* the reaction CHCHCCHCCH* → CHCCHCCH* + CH* on Ir(100): RPBE//rev-vdW-DF2 (remark: not checked against measurements) reaction energy (each species adsorbed separately) -0.18 eV
* regular Ge-Ge bond with an additional F atom near the interface of GeO₂ on Ge(001) after nitridation of the GeO₂, 1.1 angstroms inside the germanium from interface 2: HSE06 (remark: one site in one model; the passivant doesn't stay bonded at the defect; not checked against measurements) binding energy (positive if bound) relative to interstitial F 7.0 Å into the Ge (Fermi level at the CBM of Ge) 0.45 eV
* an intermediate of the gas-phase ligand exchange ScBr3 + TiCl4 → ScBr2Cl + TiBrCl3, singlet, with both the old and the new bonds: r2SCAN-D4//ωB97X-D3(BJ) (remark: not checked against measurements) enthalpy at 298 K relative to the separated reactants -72.5 kJ/mol
* BN (F-43m), recoiling N atom, bonded to 4 B, 184-atom cell at 0 K, kicked along [0.32 -0.48 1], 26° from pointing at a bonded neighbour, on a line that passes 0.6 Å from the N atom 4.4 Å ahead, one trajectory after a recoil of 56.3 eV: r2SCAN (remark: not checked against measurements) potential energy over the perfect crystal's (at the trajectory's highest frame) 46.61 eV
* amorphous Ga-Zn oxide (Ga:Zn = 5:1), O atom (bonded to 3 Ga; 2.72 Å from the defect) at an O vacancy holding one H (charge +1; as H on metal; the missing O was bonded to 2 Ga and 1 Zn; nearest metals Ga at 1.6 Å, Zn at 2.3 Å, Ga at 2.8 Å, Ga at 2.8 Å and Ga at 3.2 Å): LAK on r2SCAN geometries (remark: such values missed their lab check; a learned potential made the glass) quadrupole coupling C_Q of ¹⁷O 5.95 MHz
* a single Ag adatom at an A step (with a square microfacet) of Re(0001): transition-state theory on r2SCAN+rVV10 (remark: this method missed its lab check on barriers) rate per path of descending the step by a hop (25 °C) 1.7e+07 s⁻¹, rate per path of descending the step by a hop (100 °C) 1.6e+08 s⁻¹, rate per path of descending the step by a hop (250 °C) 2.1e+09 s⁻¹, rate per path of descending the step by a hop (400 °C) 8.7e+09 s⁻¹
* gas-phase formation of WH₂Cl₃ and HCl from WHCl₄ and H₂ by protonolysis: PW6B95-D3(BJ)//ωB97X-D3(BJ) (remark: the same calculation in ωB97M-V missed its lab check on transition metals' reaction enthalpies; a structure keeps a stray imaginary mode; strong spin-orbit coupling is left out) reaction enthalpy at 298 K 72.2 kJ/mol
* an O vacancy near the interface of SiO2 on the polar faces of 4H-SiC, 3.5 Å into the amorphous SiO2 from interface 1, the Si face, (0001), of 4H-SiC against SiO2, total charge 0, reaction: Si-Si + a free H atom → Si• + H-Si, or a bridge of H: LC-ωPBE (remark: one path at one site in one model; the start is hardly a minimum; the reactants have a lower arrangement; not checked against measurements) energy of the initial state relative to the neutral site alone and a free H atom 0.42 eV
* monoclinic Al₇BN₈ (Cm), interstitial Ta atom (Taᵢ), ordered phase of the alloy: r2SCAN with HSE06 band edges (remark: a lower state may be missing; the guest may have taken a host atom's site; an unsure finite-size correction; such peaks were too low in GaN) emission peak if radiative (hole capture at charge +2) 2.02 eV
* inward N diffusion step at the TiSi(210) surface terminated by Si and Ti, axes b < c < a, the most weakly bound atom of an adsorbed layer of 5.1 N atoms/nm² (5 per cell), with the others left on the surface, from its most stable site up to 2.15 Å deep to that 2.15 to 4.3 Å deep: r2SCAN+rVV10 + harmonic transition-state theory on rescaled rev-vdW-DF2 geometries and vibrations (remark: not checked against measurements) log10 of the rate constant in s⁻¹ (200 °C) -5.9, log10 of the rate constant in s⁻¹ (300 °C) -2.6, log10 of the rate constant in s⁻¹ (400 °C) -0.3
* a-In–Ga–Zn–O with cation ratio In:Ga:Zn = 2:1:3, O atom (bonded to 2 In and 2 Zn; 2.80 Å from the defect) at interstitial H (charge -1; as H on metal; nearest metals In at 1.9 Å, In at 2.0 Å, In at 3.0 Å, Zn at 3.5 Å and Zn at 3.6 Å): LAK on r2SCAN geometries (remark: such values missed their lab check; a learned potential made the glass; usually not the lowest form at this charge; includes a lasting rearrangement of the glass) quadrupole coupling C_Q of ¹⁷O -2.50 MHz
* AlHCl–H bond-breaking step AlH₂Cl* → AlHCl* + H* on Al-terminated D023-ZrAl₃(110): harmonic transition-state theory on rev-vdW-DF2 (remark: this method missed its lab check on barriers) log10 of the forward rate constant in s⁻¹ (200 °C) 10.1, log10 of the forward rate constant in s⁻¹ (300 °C) 10.7, log10 of the forward rate constant in s⁻¹ (400 °C) 11.1, log10 of the backward rate constant in s⁻¹ (300 °C, per site at unit coverages) 11.8, log10 of the reaction probability per collision from the gas (300 °C) 0.0